DFT results

scalar-relativistic ωB97M-V run on an isolated pair of neutral Cu and Cs atoms, lowest electronic state found, classical scattering by the repulsive part of the potential, by centre-of-mass energy (remark: not checked against measurements) finished: momentum-transfer cross section (at 100 eV) = 4.42 Å², momentum-transfer cross section (at 300 eV) = 2.83 Å², momentum-transfer cross section (at 1000 eV) = 1.60 Å², momentum-transfer cross section (at 3000 eV) = 0.843 Å²